Calculated properties

Task: estimate the r²SCAN+rVV10 result for fcc Pt(100)/tetragonal SnO(001) (remark: this method failed a lab check: work of separation).
Answer: work of separation 2.86 J/m²